First-principles data

Si0.5Ge0.5(100)-(2×1), with one H on each dimer atom, then modified (added O: 1.6 per nm²), recoil ejection of SiH from the surface, kick along the outward normal to the group SiH as a whole, which has 2 Si-Ge and 1 Si-O bonds to the surface and whose Si lies 1.36 Å below the highest atom, 1.22 nm² cell at 0 K by RPBE on r2SCAN geometries (remark: not checked against measurements) → frozen-geometry removal energy E_rem of neutral SiH 6.93 eV
Si(110) surface capped with one H per outermost atom and then modified by adding HCl at an areal density of 2.4 nm⁻², recoil ejection of Cl from the surface, PKA: Cl with 1 Cl–Si bond to the surface, depth from topmost atom: 1.01 Å, direction: outward normal, cell: 1.25 nm², temperature: 0 K by RPBE on r2SCAN geometries (remark: the same calculation in r2SCAN missed its lab check on differences between elements' cohesive energies) → single-point removal energy of neutral Cl with no geometry optimization 4.30 eV
initially clean asymmetric-dimer Ge(100)-p(2×2) with HBr added to a coverage of 0.8 × 10¹⁴ cm⁻², recoil ejection of Br from the surface, momentum imparted along the outward normal to the topmost atom, Br, held to the surface by 1 Br-Ge bond, 1.28 nm² surface cell at 0 K by r2SCAN+rVV10 on r2SCAN geometries (remark: the same calculation in r2SCAN missed its lab check on differences between elements' cohesive energies) → single-point removal energy of neutral Br with no geometry optimization 3.42 eV
a-HfO2 dosed with 5.0 HCl per nm², starting from the bare surface, recoil ejection of HfCl3 from the surface, outward-normal kick to the whole HfCl3 group incl. shared ligands, 3 Hf-O and 2 Cl-Hf bonds to the surface, Hf 2.27 Å below the highest atom, 1.19 nm² cell, 0 K by PBEsol on r2SCAN geometries (remark: not checked against measurements; a learned potential made the glass) → frozen-geometry removal energy E_rem of neutral HfCl3 12.81 eV
Br-modified Al(111) (3.6 Br nm⁻² added to the bare surface), recoil ejection of Br from the surface, momentum imparted along the outward normal to the topmost atom, Br, held to the surface by 1 Br-Al bond, 0.83 nm² surface cell at 0 K by r2SCAN+rVV10 on r2SCAN geometries (remark: the same calculation in r2SCAN missed its lab check on differences between elements' cohesive energies) → single-point removal energy of neutral Br with no geometry optimization 3.23 eV
reconstructed OH-terminated amorphous InGaZnO4 after addition of HCl at 5.2 per nm², recoil ejection of ZnCl from the surface, outward-normal kick to the whole ZnCl group, 1 Zn-O and 2 Zn-Cl bonds to the surface, Zn 1.47 Å below the highest atom, 1.16 nm² cell, 0 K by HSE06 on r2SCAN geometries (remark: not checked against measurements; a learned potential made the glass) → frozen-geometry removal energy E_rem of neutral ZnCl 6.19 eV
α-Al2O3(0001) after fluorination, with 15.3 bridging F per nm², recoil ejection of F from the surface, PKA: outermost F, 2 F-Al bonds to the surface, polar angle 25° from the outward normal, random unblocked azimuth, 1.37 nm² cell, 0 K by r2SCAN+rVV10 on r2SCAN geometries (remark: not checked against measurements) → single-point removal energy of neutral F with no geometry optimization 7.93 eV